DFT results

DFT-PBEsol run on Hf at the symmetric Σ7 [-111] tilt grain boundary on the (321) plane in bcc Mo, one solute atom per 0.93 nm² (remark: the same calculation in r2SCAN missed its lab check) finished: solute segregation energy to the lowest-energy site from a substitutional site in bulk Mo (negative if bound) = -0.71 eV